BeHg₃TeS₃ (space group Amm2, #38) / r2SCAN50 (remark: doubtful: it includes the strain energy of another functional's geometry) / mixing energy relative to BeHg₃Te₄ and BeHg₃S₄ in the Amm2 structure: -12.51 meV per atom